First-principles data

formula; symmetry; case; theory; result
In4P2SbAs; Pmm2; 2 + 2 superlattice; PBEsol; Sb–neighbour distance averaged over the 4 closest atoms 2.768 Å
Al3PSbAs; Pmm2; 1 + 1 superlattice; PBEsol; Sb–neighbour distance averaged over the 4 closest atoms 2.615 Å
Ga3SbPAs; Pmm2; 1/1 superlattice; PBEsol; Sb–neighbour distance averaged over the 4 closest atoms 2.588 Å
Mg2Cu2SnSb; Pmn2_1; 2/2 superlattice; r2SCAN; Sb–neighbour distance averaged over the 4 closest atoms 2.663 Å
In3GaAl2Sb3As3; Pm; 2/2 superlattice; PBEsol; "Sb–neighbour distance averaged over the 4 closest atoms 2.730 Å; As–neighbour distance averaged over the 4 closest atoms 2.572 Å"
Ga3AlP2SbAs; Cm; 3/3 superlattice; r2SCAN; "Sb–neighbour distance averaged over the 4 closest atoms 2.579 Å; As–neighbour distance averaged over the 4 closest atoms 2.461 Å"